Calculated properties

r2SCAN gives the (01$\bar{1}$1) facet of BaCu$_{2}$SnSe$_{4}$ (copper barium tin selenide) [P3$_{1}$21] a surface formation energy of 0.45 J m-2.